First-principles data

A Zn atom (bonded to 4 O; 2.08 Å from the defect) at an O vacancy (charge +2; the missing O was bonded to 1 In and 3 Zn; nearest metals Zn at 2.1 Å, Zn at 2.1 Å, In at 2.5 Å, Zn at 2.8 Å and In at 3.3 Å) in amorphous In-Zn mixed oxide with a molar In-to-Zn ratio of 1:3 was studied in LAK on r²SCAN geometries (remark: such values missed their lab check; a learned potential made the glass), where its quadrupole coupling C_Q of ⁶⁷Zn equals -20.9 MHz.
Within r2SCAN, a Ga atom (bonded to 5 O; 3.01 Å from the defect) at an O vacancy holding two H (charge 0; as two H on metals; the missing O was bonded to 3 Ga; nearest metals Ga at 1.9 Å, Ga at 2.1 Å, Ga at 2.6 Å, Ga at 3.0 Å and Ga at 3.4 Å) in amorphous Ga-Zn mixed oxide with a molar Ga-to-Zn ratio of 5:1 (remark: not checked against measurements; a learned potential made the glass; with the core hole its sign may differ) is found to have an initial-state Ga 1s binding-energy shift (relative to its element's mean in the defect-free film) of -0.04 eV and an initial-state Ga 1s binding-energy shift (relative to the same atom without the defect) of -0.07 eV.
Within HSE06 on r²SCAN+rVV10 geometries, Mg/Si co-doped zinc-blende Al0.67Sc0.33N (4.17% Mg and 4.17% Si, as fractions of cation sites) (zero external stress, random alloy modelled by one Al28Sc16Si2Mg2N48 SQS) (remark: not checked against measurements) is found to have a highest filled level relative to the wurtzite phase's (aligned at the anions) of 0.15 eV and a lowest empty level relative to the wurtzite phase's (aligned at the anions) of -0.58 eV.
Within CCSD(T)//ωB97X-D3(BJ), the reaction of ReCl5 with N2H4 to form Re(NH2NH)Cl4 and HCl in the gas phase (remark: the same calculation in ωB97M-V missed its lab check on transition metals' reaction enthalpies; strong spin-orbit coupling is left out) is found to have a reaction enthalpy at 298 K of -86.7 kJ/mol.
Within r²SCAN on HSE06 geometries, the F–Y complex (F_{O}–Y_{Hf}) in hafnon (HfSiO4) (q = +1, S = 1/2, approximate Cs symmetry) is found to have a net spin on all the F atoms of 0.00 electrons, a net spin on all the Hf atoms of -0.03 electrons, a net spin on all the O atoms of 1.05 electrons, a net spin on all the Si atoms of -0.03 electrons and a net spin on all the Y atoms of 0.00 electrons.
gaseous GeBrI (name: bromoiodogermylene) was studied in G0W0@ωB97X-D3(BJ)//ωB97X-D3(BJ) (remark: not checked against measurements), where its binding energy of occupied level 8 (counted from the highest, with levels of like energy grouped) equals 21.3 eV and its binding energy of occupied level 9 (counted from the highest, with levels of like energy grouped) equals 24.2 eV.
Within ωB97M-V/SMD//B3LYP-D4 with no outer waters, the aqueous conversion of [CuI2(H2O)]⁻ (distorted trigonal planar, singlet) to [CuI2(H2O)2]⁻ (tetrahedral, singlet) (equation balanced using liquid H2O) (remark: not checked against measurements) is found to have a standard Gibbs energy change at 25 °C of 13.5 kJ/mol.
Within PBEsol, the band of the Si-O stretch of OH bonded to Si (mixed with the antisymmetric Si-O stretch of O bonded to two Si; the lower in wavenumber of 2 such; 2 modes per cell) at the reacting site after the step O-H* + O-SiMe2(NMe2)* → (O)2SiMe2* + HNMe2 (earlier: SiMe2(NMe2)2 binds at O-H and loses NMe2 as HNMe2) on OH-terminated amorphous SiO2 (4.1 OH nm⁻²) (A_cell = 1.5 nm²) (remark: not checked against measurements; one small patch, and a learned potential made the glass; the product may have lower forms) is found to have an infrared intensity (per cell, field normal to the surface) of 70 km/mol.
Within detailed balance with unit sticking on rev-vdW-DF2, SiH3Br on the Mo/Si-terminated (110) surface of tetragonal MoSi2 (remark: this method missed its lab check on binding energies) is found to have a log10 of the desorption rate constant in s⁻¹ (200 °C) of -2.2, a log10 of the desorption rate constant in s⁻¹ (300 °C) of 1.0 and a log10 of the desorption rate constant in s⁻¹ (400 °C) of 3.3.
CH2CHCHCH* → CHCHCHCH* + H* on Hf/N-terminated HfN(100) was studied in r²SCAN+rVV10//rev-vdW-DF2 (remark: not checked against measurements), where its reaction energy (each species adsorbed separately) equals 0.01 eV.
diffusion of the pair of substitutional Cu and a vacancy on Ni sites along the Σ7 (321)[-111] symmetric tilt grain boundary in CsCl-type NiAl was studied in RPBE (remark: not checked against measurements), where its migration barrier (along [-111]) equals 1.87 eV, its migration barrier (along [1-45]) equals 1.88 eV, its migration barrier in the easiest direction minus the bulk's equals -0.53 eV and its migration barrier in the easiest direction minus the bulk's, plus the segregation energy equals -0.84 eV.
Within HSE06, V_Si near the SiO2/Si0.75Ge0.25(001) interface (Si0.75Ge0.25 pseudomorphic to Si) (3.5 Å into Si0.75Ge0.25 from interface no. 1, site having 1 Ge and 3 Si atoms as bonding partners) (remark: one site in one model) is found to have a net spin moment (charge state -2) of 0.00 μB and a shortest distance across the vacancy, Si-Si (charge state -2) of 2.63 Å.